Simulation summary

r2SCAN predicts that the Σ21 (541)[-111] symmetric tilt grain boundary in bcc Ta (remark: not checked against measurements; may depend on the cell's size) has a W$_{sep}$ referenced to bulk-cut surfaces after relaxation of 4.32 J m-2. r2SCAN gives the Σ7 (321)[-111] symmetric tilt grain boundary in diamond-cubic Ge (remark: not checked against measurements) a W$_{sep}$ referenced to bulk-cut surfaces after relaxation of 1.76 J m-2 and a W$_{sep}$ (perfect crystal, cleaved on the boundary planes) of 2.39 J m-2.